Formula	Space group	Case	Method	Remark	Workfunction [eV]
MgY2Ag	P4/mmm	(110) surface, 10.4 Å film	DFT-PBEsol	-	3.6
(001)-oriented La3GeS2 surface	Immm, No. 71	12.5 Å film	DFT-r2SCAN	-	2.1
(110)-oriented Ti3Ru surface	Fm-3m, No. 225	4.4 Å film	DFT-PBEsol	-	4.2
(10-10)-oriented HfTaN2 surface	P-3m1, No. 164	7.7 Å film	HSE12s	-	4.2
(11-20)-oriented Co2PdNi surface	P-6m2, No. 187	7.7 Å film	DFT-HSE06	-	4.4
(101)-oriented HfTi3Mn2 surface	P4/mmm, No. 123	8.6 Å film	rMS-RPBEl	doubtful	3.6
(001)-oriented Rh5NiIn6 surface	P2/m, No. 10	6.8 Å film	HSEsol	doubtful: the k-mesh, or the interpolation on it, may be too coarse	4.8
CaAu2In2	-	(100)-oriented film, about 9 Å thick (on the ordered crystal's own axes)	WC	-	3.7
NbPtAu	Cmcm	(001) surface, 9.2 Å film	DFT-r2SCAN	-	4.8
In2TeMoO8	Cmmm	(010) surface, 10.4 Å film	mBEEF	doubtful	5.7
(100)-oriented UPb2 surface	Cmmm, No. 65	6.7 Å film	DFT (LDA)	doubtful	4.0
(001)-oriented Cr4Ni surface	Fmmm, No. 69	9.9 Å film	DFT-HSE06	-	5.0
CuAu5Sn4	I4	(110) surface, 11.8 Å film	r²SCAN+SOC	-	4.4
(100)-oriented LaCoBN surface	P4/nmm, No. 129	16.6 Å film	HSEsol+SOC	-	2.8
(001)-oriented MgCo4Ge6 surface	I-42m, No. 121	4.3 Å film	DFT-HSE06	-	5.0
(010)-oriented La5Ag4 surface	C2/m, No. 12	4.0 Å film	HSE03	-	2.7